RPBE gives the (11-20) face of GaBP2 in P3m1 (thickness t = 5.2 Å) (remark: doubtful: it includes the strain energy of another functional's geometry) an E_surf of 0.42 J m-2.
PBE+D3(BJ) predicts that a phosphorus dopant on a sulfur site (next to 1 Nb and 2 W) in MoWNb2S8 in Pmm2 (1/16 substitution) has a ΔE_sub of 1.93 eV.
DFT-PBE predicts that the (001) surface of rock-salt YBi in Fm-3m (15.6 Å film) has a density of states N(E) averaged over approximately E_F ± 0.2 eV of 0.134 states/eV per atom.
HSE06@PBE predicts that a sheet of GeS2 in P42/nmc (2 layers) has an electron affinity (EA) of 3.98 eV.